Compound  Symmetry  Case  Functional  Remark  EA [eV]
AsSe2  #12  2D sheet, 3-layer stack  r²SCAN+rVV10  -  4.34
(010)-oriented anticotunnite magnesium silicide surface  -  thickness t = 4.2 Å  r²SCAN  -  3.02
(100)-oriented As2In3P surface  #44  thickness t = 4.3 Å  GGA-PBEsol  -  3.62
Ga2V2O7 (gallium vanadium oxide)  #12  (110) slab, thickness t = 4.9 Å  HISS  doubtful: the cells may be in different spin or electronic states, so their differences needn't come from the stated change  3.98
Hg2ZnS3  Cmc21  (010) surface, 7.0 Å film  optB88-vdW  -  4.76
(100)-oriented AsBaCaCdP surface  #36  thickness t = 8.7 Å  GGA-PBEsol  -  2.95
(100)-oriented AgSSb surface  #62  thickness t = 6.2 Å  r²SCAN  -  4.34
BaMgAsF  -  (100) film, about 11 Å thick (on the ordered crystal's own axes), with Bi for the outermost As  r²SCAN  -  2.61